According to DFT-r2SCAN, the complex formed by an Y substitutional on Al and a Ge substitutional on Al in sapphire (alumina) (charge -1) (remark: such values missed their lab check, which had only other elements) has an initial-state Al 2p BE shift vs. pristine bulk (one atom, 2.3 Å from defect center) of -0.50 eV, an initial-state Al 2p BE shift vs. pristine bulk (one atom, 2.5 Å from defect center) of -0.54 eV and an initial-state Al 2p BE shift vs. pristine bulk (one atom, 4.1 Å from defect center) of -0.53 eV.